Computed values

r2SCAN, for the best-conducting or the mean polarisation run on SrRhSi (Pnma) (remark: above a zero of ε1 at 0.82 eV that is too damped to count) finished: lowest plasmon energy for the most conductive or the average polarisation = 14.56 eV
PBEsol, for the best-conducting or the mean polarisation run on Cs4CdC16 (P-3m1), wavelength: 633, thickness: 10 finished: lowest plasmon energy for the most conductive or the average polarisation = 2.10 eV
PBEsol, for the best-conducting or the mean polarisation run on MgHf2N3 (P-3m1), wavelength: 633, thickness: 10 finished: lowest plasmon energy for the most conductive or the average polarisation = 1.54 eV, photon energy at which the imaginary part of the interband dielectric function reaches 1 (highest-conductivity polarization or polarization average) = 1.53 eV
r2SCAN, for the best-conducting or the mean polarisation run on Ca2HgAl (P4/mmm) finished: lowest plasmon energy for the most conductive or the average polarisation = 9.53 eV
r2SCAN, for the best-conducting or the mean polarisation run on Li2PdPt (P-6m2) finished: lowest plasmon energy for the most conductive or the average polarisation = 8.23 eV
r2SCAN, for the best-conducting or the mean polarisation run on Li2MgIn3 (Pmma) finished: lowest plasmon energy for the most conductive or the average polarisation = 11.52 eV
r2SCAN, for the best-conducting or the mean polarisation run on MgPd2Al2 (P-3m1) finished: lowest plasmon energy for the most conductive or the average polarisation = 15.78 eV
r2SCAN+rVV10, for the best-conducting or the mean polarisation run on CsY4Se5 (P-6m2) (remark: above a zero of ε1 at 0.43 eV that is too damped to count) finished: lowest plasmon energy for the most conductive or the average polarisation = 2.23 eV
r2SCAN, for the best-conducting or the mean polarisation run on Sc3OsC4 (Immm) finished: lowest plasmon energy for the most conductive or the average polarisation = 13.60 eV
r2SCAN, for the best-conducting or the mean polarisation run on Li2Cd2In (P4/mbm) finished: lowest plasmon energy for the most conductive or the average polarisation = 9.05 eV
r2SCAN+rVV10, for the best-conducting or the mean polarisation run on BaZnH (P4/nmm) finished: lowest plasmon energy for the most conductive or the average polarisation = 5.55 eV
r2SCAN+rVV10, for the best-conducting or the mean polarisation run on Na2HgBi (Fm-3m) (remark: above a zero of ε1 at 4.38 eV that is too damped to count) finished: lowest plasmon energy for the most conductive or the average polarisation = 5.39 eV
r2SCAN, for the best-conducting or the mean polarisation run on LuPt2Si2 (I4/mmm) (remark: above a zero of ε1 at 2.92 eV that is too damped to count) finished: lowest plasmon energy for the most conductive or the average polarisation = 17.11 eV
r2SCAN, for the best-conducting or the mean polarisation run on NaOs2O2Br6 (Immm) finished: lowest plasmon energy for the most conductive or the average polarisation = 3.78 eV
r2SCAN, for the best-conducting or the mean polarisation run on L12 NbZn3 (Pm-3m) finished: lowest plasmon energy for the most conductive or the average polarisation = 15.06 eV
r2SCAN+rVV10, for the best-conducting or the mean polarisation run on Ti2O3F (Pnnm) finished: lowest plasmon energy for the most conductive or the average polarisation = 1.86 eV
r2SCAN, for the best-conducting or the mean polarisation run on Mg2Pd2Sn (R-3m) (remark: above a zero of ε1 at 2.26 eV that is too damped to count) finished: lowest plasmon energy for the most conductive or the average polarisation = 13.76 eV
r2SCAN, for the best-conducting or the mean polarisation run on delta-Pd2Al3 finished: lowest plasmon energy for the most conductive or the average polarisation = 16.78 eV
PBEsol, for the best-conducting or the mean polarisation run on BiTe2 (P-3m1), wavelength: 250, thickness: 10 finished: lowest plasmon energy for the most conductive or the average polarisation = 5.15 eV
r2SCAN, for the best-conducting or the mean polarisation run on Sc3RuC4 (Immm) finished: lowest plasmon energy for the most conductive or the average polarisation = 13.99 eV
PBEsol, for the best-conducting or the mean polarisation run on ordered Mg0.125Zn0.875 (P-6m2), wavelength: 532, thickness: 10 finished: lowest plasmon energy for the most conductive or the average polarisation = 12.55 eV
r2SCAN+rVV10, for the best-conducting or the mean polarisation run on PdSbTe (P213) (remark: above a zero of ε1 at 0.97 eV that is too damped to count) finished: lowest plasmon energy for the most conductive or the average polarisation = 17.62 eV
PBEsol, for the best-conducting or the mean polarisation run on TaVP (Pnma), wavelength: 450, thickness: 10 finished: lowest plasmon energy for the most conductive or the average polarisation = 22.15 eV
r2SCAN+rVV10, for the best-conducting or the mean polarisation run on KPdH4 (P4/mmm), wavelength: 633, thickness: 10 finished: lowest plasmon energy for the most conductive or the average polarisation = 4.63 eV, photon energy at which the imaginary part of the interband dielectric function reaches 1 (highest-conductivity polarization or polarization average) = 0.95 eV